hydroxylated monoclinic HfO2 (001) facet with 7.6 μ-OH groups per nm², O atom (in CHO2; bonded to C, and to Hf of the surface) of reacted HCOOH (split into CHO2 (on Hf) and H (on O)), adsorbed at a surface density of 0.95 × 10¹⁴ per cm² / r2SCAN on r2SCAN+rVV10 geometries (remark: other products may be lower) / Bader charge of O (ground state): -1.27 e / Bader charge of O (with the core hole, counting its charge): -0.73 e / adsorbate's gain of Bader electrons with the core hole (which overstates the charge transfer): 0.18